| Crystal | System | Theory | Remark | Stiffness matrix element C44 [GPa] | Stiffness matrix element C55 [GPa] | Stiffness matrix element C66 [GPa] |
|---|---|---|---|---|---|---|
| polar orthorhombic (Pca21) Hf0.5Zr0.5O2 with Ga on 6.25% of the cation sites and compensating vacancies on 1.56% of the O sites | stress-free, one quasi-random Hf15Zr15Ga2O63 cell, single domain, axis 1 the long one and 3 along the polarization as counted from fluorite | r2SCAN+rVV10 | not checked against measurements | 76 | 69 | 107 |
| HfO2 in the polar orthorhombic Pca2_1 structure with Al replacing 6.25% and Ti replacing 3.12% of the cations, charge-balanced by vacancies on 1.56% of the O sites | cell and ions relaxed to zero stress, single Hf29Al2TiO63 SQS cell, single-domain state, 1 along the long axis, 3 along P measured from the fluorite phase | hybrid DFT (HSE06) | not checked against measurements | 74 | 43 | 96 |
| La-doped polar orthorhombic Hf0.5Zr0.5O2 (Pca2₁) with La on 6.25% of cation sites and charge-compensating vacancies on 1.56% of O sites | single-domain (111) epitaxial film at -1% in-plane biaxial strain, single Hf15Zr15La2O63 SQS, 1 ∥ long axis, 3 ∥ polarization defined relative to the fluorite phase | r2SCAN+rVV10 | not checked against measurements | 89 | 84 | 117 |
| Al- and F-doped o-Hf0.5Zr0.5O2 (Pca2₁), Al on 12.5% of cation sites and F on 6.25% of anion sites | cell and ions relaxed to zero stress, single Hf14Zr14Al4O60F4 SQS cell, single-domain state, 1 along the long axis, 3 along P measured from the fluorite phase | DFT-LDA | not checked against measurements; a more distorted form of the stress-free polar phase is lower | 79 | 57 | 101 |